Computed values

Within HSE, ordered Cd0.5Hg0.5Br2 (space group P-4m2, no. 115) (-1% (001) biaxial strain) is found to have a theoretical smallest valence-to-conduction band gap at the same k-point of 2.667 eV.
Within GLLB-SC, BaSrZr2O6 (space group Fm-3m, no. 225) (-2.4% (001) biaxial strain) is found to have a theoretical smallest valence-to-conduction band gap at the same k-point of 6.371 eV.